Computed values

BaSrMg4Bi4 (space group #164), +2.4% uniaxial strain parallel to [1-100]
functional: MACE-MPA-0+D3(BJ) (machine-learned potential)
energy relative to the unstrained cell: 2.996 meV/atom
uniaxial stress, positive in tension: 1.246 GPa

Si2CN4 (space group #41), +2.4% (001) biaxial strain
functional: MACE-MPA-0 (machine-learned potential)
energy relative to the unstrained cell: 19.57 meV/atom
mean in-plane stress, positive in tension: 9.267 GPa